Simulation summary

With rev-vdW-DF2, we obtain for the band of the symmetric Ru-C stretch of CH3 bonded to three Ru (3 modes per cell) at the reacting site after the step AlMe2* → AlMe* + Me* (earlier: AlMe3 monomer dissociates at its bond to Me) on bare Ru(0001) surface (1.0 nm² cell) (remark: not checked against measurements; one Me had left the Al atom beforehand, which the equation doesn't show; the product may have lower forms) an IR intensity per cell with the field normal to the surface of 0.9 km/mol.

Calculations on 2H-WSe2 (P63/mmc) with S on 6.25% of the Se sites (2.0×10²¹ cm⁻³) (bulk layered crystal, periodic array of neutral dopants, at the undoped r2SCAN+rVV10 lattice, no spin-orbit coupling) with r²SCAN on r²SCAN+rVV10 geometries (remark: not checked against measurements) yield an energy of the conduction valley at 0.25 of the way from K to H relative to the band edge in the undoped host of 0.255 eV, a doped-minus-undoped energy of the conduction valley at 0.25 of the way from K to H relative to the conduction band edge of -0.037 eV, a depth of the valence valley at K below the valence band edge in the undoped host of 0.225 eV and a shift on doping of the K hole-valley depth below the valence band maximum of 0.039 eV.

Calculations on an N atom (in C6H14N; bonded to 2 C, and to Ge of the surface) of the adsorbed product of the step Ge-H* + SiH3(NiPr2) → Ge-NiPr2* + SiH4 on hydrogen-passivated Ge(100)-2×1 surface with a single H on every dimer atom (coverage 0.78 per nm²) with PBEsol ΔSCF on r²SCAN+rVV10 geometries (remark: the product may have lower forms) yield a N 1s binding energy (referenced to the vacuum level of the adsorbate-free surface, calibrated to one measured line) of 402.22 eV.

With DFT (PBEsol), we obtain for Al migration by the vacancy mechanism in CaF2 (Fm-3m) (path: the lowest for long-range travel, on Ca's site, paired with a vacancy of Ca, charge -1) (remark: not checked against measurements) a migration barrier of 1.46 eV.

With DFT (PBEsol), we obtain for Ir48Ta12N40 in amorphous form (melt-quenched) (remark: some light atoms bonded to each other; its elements have begun to separate, so it may depend on the cell's size; not fully relaxed; a learned potential made the glass) a total DOS per atom at the Fermi energy of 0.56 states/(eV atom).

Calculations on the reaction GeCl4(g) → GeCl3* + Cl* (dissociative adsorption) at neighbouring atoms of two dimers in one row (bare Si and bare Si) on otherwise H-covered Si(001) with a (2×1) reconstruction (2.36 nm² cell) with rev-vdW-DF2//r²SCAN+rVV10 (remark: not checked against measurements) yield a precursor-state adsorption energy before reaction (negative = bound) of -0.38 eV and an overall reaction energy, from the separated reactants to the product of -3.33 eV.

With HSE06 on r²SCAN geometries, we obtain for an O atom (bonded to 2 In and 1 Zn; 2.83 Å from the defect) at an O vacancy (charge 0; the missing O was bonded to 3 In and 1 Zn; nearest metals In at 1.2 Å, In at 2.2 Å, In at 2.4 Å, Zn at 2.6 Å and In at 3.6 Å) in amorphous In-Zn-O with In:Zn = 2:1 (remark: such values missed their lab check; a learned potential made the glass; it may ionize in a larger cell) a C_Q(¹⁷O) of 4.31 MHz.

With r²SCAN+rVV10 on rescaled rev-vdW-DF2 geometries, we obtain for outward migration of sulfur at the Ir(211) stepped surface (1.4 S atoms/nm², from its most stable site 2.15 to 4.3 Å deep to that up to 2.15 Å deep) (remark: not checked against measurements; metastable, as a structure with a displaced host atom lies over 1 eV lower; the saddle leads to a state with a displaced host atom; not the effective barrier, as the route passes a lower minimum that would trap the atom) a transition-state energy relative to the initial state, excluding zero-point energy of 0.13 eV.